DFT results

At the optB88-vdW on rev-vdW-DF2 geometries level, an ordered monolayer of the carboxylic acid C11H5F17O2 (R-COOH → RCOO* + H*, R = 1H,1H,2H,2H-perfluorodecyl, H* on a surface anion) on bare monoclinic WO3(001) (remark: this kind of calculation missed its lab check; at one density or more, protons moved, so the layer isn't quite the equation's product) shows a most favorable packing density by energy per molecule (1.84 or 3.69) of 3.69 molecules/nm². According to r²SCAN+rVV10, a gain peak (mostly the symmetric C-H stretch of CH3 bonded to Si) in the infrared difference spectrum (after less before, reacting groups only, field normal to the surface, 20 cm-1 line width) of the step SiH3CH3(g) → SiH2CH3* + H* (at two bonded surface atoms (bare Si and bare Si)) on H-terminated Si(110) (apart from the reaction site) (lateral cell size 1.3 nm²) (remark: not checked against measurements; this method's intensities are noisy on Si and Ge, and weak ones by twofold or more; the product may have lower forms) has an IR intensity increase ΔI per cell, as one line of the same peak height of 2.5 km/mol. At the detailed balance with unit sticking on r²SCAN+rVV10//rev-vdW-DF2 level, BH2F adsorbed on the Mo(110) surface (remark: the same calculation in rev-vdW-DF2 missed its lab check on binding energies) shows a log10(k_d/s⁻¹) for desorption at 200 °C of -7.2, a log10(k_d/s⁻¹) for desorption at 300 °C of -3.1 and a log10(k_d/s⁻¹) for desorption at 400 °C of -0.1. According to HSE06, Ga on N's site in wurtzite GaN (P63mc) (charge +1, spin 3/2, about C3v symmetry, nucleus: Ga with 3 N at 1.92 Å and 1 Ga at 2.33 Å, 2.33 Å from the atom with the most spin, mean of 3 alike) (remark: the isotropic part lacks core polarization) has a ⁶⁹Ga principal hyperfine coupling constant (smallest in magnitude) of 90.6 MHz, an intermediate-magnitude principal value of the ⁶⁹Ga hyperfine tensor of 90.6 MHz and a ⁶⁹Ga principal hyperfine coupling constant (largest in magnitude) of 166 MHz. According to transition-state theory on r²SCAN+rVV10, the reaction [C6H4N3]* + Mo(CO)6 → [C6H4N3]Mo(CO)5* + CO at a full inhibitor layer of benzotriazole (bound by benzotriazole + NH2* → C6H4N3* + NH3; 3.4 per nm²), less one molecule per cell, on amorphous Si3N4 with 4.3 NH2 and 4.3 NH per 100 Å² of surface (supercell area 1.16 nm², p_gas = 10 Pa) (remark: not checked against measurements; an unconfirmed saddle; its edge-sharing tetrahedra may be unusually reactive; one patch of a glass that a learned potential made; the separated products may be too high; the slab has a lower form; with estimated vibrations) has a log10 of the net turnover frequency in s⁻¹ at 150 °C, neglecting competing reactions of -9.2, a log10 of the net turnover frequency in s⁻¹ at 250 °C, neglecting competing reactions of -7.4 and a log10 of the net turnover frequency in s⁻¹ at 350 °C, neglecting competing reactions of -6.2. According to HSE06//r²SCAN+rVV10, the reaction O(surface) + 2 HF(g) → 2 F(surface) + H2O(g) on reconstructed, F-bearing fluorinated wurtzite ZnO(10-10) after substitution of F for O (0.7 O sites per nm², 2 F per site) (lateral cell area of 1.34 nm²) (remark: not checked against measurements; a rebuilt layer, which a real surface needn't reach) has a mean ΔE_rxn from zero up to this coverage of -1.31 eV. According to harmonic transition-state theory on optB88-vdW//rev-vdW-DF2, the reaction Ta(C2H5)(CH3)3Cl* → Ta(CH3)3Cl* + C2H5* on Al-terminated Al3Ta(110) (remark: the same calculation in rev-vdW-DF2 missed its lab check on barriers) has a decadic logarithm of the forward rate coefficient in s⁻¹ at 200 °C of 9.0, a decadic logarithm of the forward rate coefficient in s⁻¹ at 300 °C of 9.6, a decadic logarithm of the forward rate coefficient in s⁻¹ at 400 °C of 10.1 and a log10 of the reverse rate coefficient in s⁻¹ per surface site at 300 °C, for unit coverages of the reacting species of -0.8. At the r2SCAN level, an O atom (bonded to 3 In; 3.34 Å from the defect) at interstitial H (charge -1; as a hydroxyl; nearest metals Zn at 2.4 Å, In at 2.5 Å, In at 2.5 Å, In at 2.6 Å and In at 2.9 Å) in amorphous oxide with a metal composition of In:Ga:Zn = 2:3:1 (remark: not checked against measurements; a learned potential made the glass; metals trap two of the electrons, and in HSE06 such forms are almost never as stable as charge +1; includes a lasting rearrangement of the glass; without the cell's charged background, about 0.2 eV higher per unit of positive charge; with the core hole its sign may differ) shows an O 1s binding energy shift without final-state effects, relative to the O average in the defect-free film of -0.67 eV and an initial-state O 1s core-level shift (CLS) from the same atom's binding energy in the pristine structure of 0.07 eV. According to HSE06 ΔSCF on r²SCAN geometries, a Ga atom (neighbours O at 1.82, 1.84 and 1.90 Å; H at 1.56 Å; nearest metal Zn at 3.09 Å; 1.56 Å from the defect) at interstitial H (charge -1; as H on metal; nearest metals Ga at 1.6 Å, Zn at 3.1 Å, Zn at 3.2 Å, Ga at 3.2 Å and Zn at 3.3 Å) in low-density a-InGaZnO4 (ρ = 5.24 g/cm³) (remark: not checked against measurements; a learned potential made the glass; usually not the lowest form at this charge; without the cell's charged background, about 0.2 eV higher per unit of positive charge) has an E_B(Ga 2p) − ⟨E_B(Ga 2p, defect-free film)⟩ of -0.64 eV. According to PBEsol + Landauer transport, the Σ17 (334)[1-10] symmetric tilt grain boundary in CsCl-type IrAl (remark: the same calculation in r2SCAN missed its lab check on pure metals' clean boundaries; may not be converged) has a specific resistance of 8.67 fΩ m², a R̄ of 73.9 % and a Landauer conductance divided by cross-sectional area of 0.08524 ×10¹⁵ S/m². According to r²SCAN+rVV10, H2 adsorbed on amorphous Al2O3 with 7.2 F per nm² (coverage 0.90 per nm², intact) (remark: one small patch, and a learned potential made the glass; the surface is metastable, as it has a lower form) has a deformation energy of the surface of 0.03 eV, a distortion energy of the adsorbate, E_dist,ads of 0.00 eV, an interaction energy of the deformed adsorbate and surface of -0.22 eV, an E_c^nl contribution to E_ads of -0.04 eV, a ΔZPVE upon adsorption of 0.11 eV and a harmonic wavenumber of the highest-frequency adsorbate mode of 4298 1/cm. At the LC-ωPBE-D3(BJ)/SMD//B3LYP-D4 with no outer waters level, the aqueous conversion of [Cu(C6H4O2)(H2O)2] (distorted tetrahedral, doublet, ligand bound by 2 phenolic O) to [Cu(C6H5O2)(OH)(H2O)] (square planar, doublet, ligand bound by 1 phenolic O and 1 phenolic OH, protonated at coordinated phenolic O) (balanced by liquid water; ligand, in any protonation state: catecholate) (remark: not checked against measurements; a ligand is largely a radical, so the oxidation state is only formal) shows a standard free energy change ΔG° at 25 °C of 16.0 kJ/mol. According to ωB97M-V//ωB97X-D3(BJ), the reaction RhS⁺(g) → Rh⁺(g) + S(g) (remark: not checked against measurements; an atom's spin-orbit lowering may be too small) has an energy change on dissociation at 0 K of 2.39 eV. According to LAK on r²SCAN geometries, a Ga atom (bonded to 5 O; 3.26 Å from the defect) at interstitial H (charge -1; as H on metal; nearest metals Ga at 1.7 Å, Ga at 1.8 Å, In at 2.7 Å, Zn at 3.0 Å and Ga at 3.3 Å) in amorphous oxide with a metal composition of In:Ga:Zn = 2:1:2 (remark: such values missed their lab check; a learned potential made the glass; usually not the lowest form at this charge) has a ⁷¹Ga quadrupole coupling constant (C_Q) of 9.1 MHz. According to r²SCAN+rVV10, rock salt AlN with Be on 12.5% of the cation sites and Si on 12.5% of the cation sites (stress-free, one quasi-random Al36Be6Si6N48 cell) has a cell volume normalized per cation site of 15.90 Å³. At the HSE06 on r²SCAN+rVV10 geometries level, polar orthorhombic (Pca21) ZrO2 with Ca on 3.12% of the cation sites and compensating vacancies on 1.56% of the O sites ((001) film at -2% biaxial strain, one quasi-random Zr31CaO63 cell, uniform polarization reversal with the polar and spacer layers swapping roles) (remark: not checked against measurements) shows a polarization reversal barrier of 43.0 meV per formula unit. According to ωB97M-V/SMD//B3LYP-D4, the transition state in the aqueous cleavage of the Si-Si bond of Si(SiH3)2(OH)-SiH3 (a cluster model of silicon) by acid hydrolysis with H3O⁺ (3 further explicit waters, etchant at 1 mol/L, direct path with no adduct; at this point: Si-O forms, Si-Si breaks and 3 H transfers) has a WBI of the Si–Si bond to the leaving group of 0.08, a central Si atomic charge (IAO) of 1.01 e, a net atomic charge of the leaving Si from IAO population analysis of -0.25 e and a Wiberg index of the developing Si···O bond of 0.71. At the ωB97M-V/SMD//B3LYP-D4 with no outer waters level, [Co(NCS)(H2O)5]+ in aqueous media (octahedral, quartet, ligand bound by 1 N; ligand, in any protonation state: thiocyanate) shows a HOMO energy of -8.580 eV, an energy of the lowest unoccupied molecular orbital (which may be diffuse) of 0.399 eV, a continuum-model energy of solvation of -391.0 kJ/mol and a dipole moment (origin at the center of mass) of 19.35 D. According to r²SCAN+rVV10 on rescaled r²SCAN geometries, vacancy-trapped nitrogen in cubic Pt (Fm-3m) (N coordinated by 4 Pt, vacancy formation energy included, N from NH3 releasing H2) (remark: not checked against measurements; run without spin, though r2SCAN would give the crystal moments; a site further from the vacancy may bind it more) has a solution energy without ZPE correction of 3.55 eV and a heat of solution with the ZPE correction calculated in r2SCAN of 3.15 eV. At the HSE06-D3//r²SCAN+rVV10 level, Si(OEt)4 adsorbed on α-cristobalite SiO2(101) with 4.9 single silanols per nm² (molecularly adsorbed at 0.61 per nm²) (remark: the same calculation in r2SCAN+rVV10 missed its lab check) shows an energy of adsorption, negative when adsorption is favorable of -1.39 eV. At the rev-vdW-DF2 level, Si2Cl6* -> 2 SiCl3* on Si-terminated tetragonal MoSi2(112) (remark: not checked against measurements) shows a ΔE_rxn (species adsorbed separately) of -1.70 eV. At the one-shot HSE06 on r²SCAN+rVV10 orbitals and geometries level, a free-standing (100) film of 6 cation layers cut from rutile (P42/mnm) TiO2 (2×2 cell, with 3 HCl taken up on each face per 54 Å² cell) (remark: not checked against measurements; sensitive to the arrangement of H; the k-mesh can miss a band edge) shows an ionisation potential referenced to the higher of the two faces' vacuum levels of 8.66 eV and an ionisation potential referenced to the lower of the two faces' vacuum levels of 8.59 eV. At the HISS level, an O vacancy near the interface of amorphous HfO2 on amorphous InGaZn4O7 (2.7 Å into the amorphous InGaZn4O7 from interface 1, total charge 0, reaction: the O vacancy + H2 → 2 H on its cations) (remark: one path at one site in one model; may include a change elsewhere in the stack; not checked against measurements) shows a reverse barrier of 1.75 eV. According to rev-vdW-DF2 on r²SCAN+rVV10 geometries, the reaction B-O + HF → B-F + H-O of one molecule with one B-O bond in borophosphosilicate glass with three B and two P to 14 Si (modelled as Si28B6P4O75) (at one 1.36 Å bond picked as typical, with the attacked B bonded to 3 O, and the leaving O to 1 B and 1 Si at an angle of 127° to the bond) (remark: the same calculation in r2SCAN+rVV10 missed its lab check on reaction energies; the glass is a bond-switching model; the attacked bond doesn't fully break) has an E(product) − E(empty glass) − E(free molecule) of -0.27 eV.